First-principles data

Na2O8PWYb (space group No. 73) / r²SCAN shifted to the HSE06 gap / threshold energy for direct absorption of 1 per micrometer 5.02 eV / calculated absorption edge offset above E_g 0.02 eV / threshold energy for direct absorption of 10 per micrometer 9.49 eV / α at 589 nm (direct transitions only) 0.00 per μm / ideal PCE at 0.5 μm absorber thickness (direct transitions only) 0.0 %
Lu3Ru (space group No. 62) / r²SCAN / volume 24 Å3/atom
Bi3SbTi2 (space group No. 42) / r²SCAN / abs(C_Q) for Sb 245 MHz / maximum antimony nuclear quadrupole resonance (NQR) frequency 68.2 MHz
MgNi6ZnN2 (space group Fm-3m) / r²SCAN / wavelength at the reflectance minimum 510 nm / reflectivity at the dip 32 %